Within RPBE ΔSCF on r2SCAN+rVV10 geometries, a surface Ru atom (bonded to 2 H and 9 Ru, and to O of the adsorbate; level with the adsorbate-free surface's top heavy atom; one of 3 alike) beside reacted acetone (turned into C3H7O (with H from the slab, on Ru)) on Ru(0001), with a full layer of H in fcc hollows (coverage 0.99 per nm²) (remark: other products may be lower) is found to have a core-level Ru 3d5/2 binding energy (from the Fermi level, calibrated to one measured line) of 280.00 eV and a core-level Ru 3d5/2 binding-energy shift (relative to the substrate's own line) of 0.00 eV.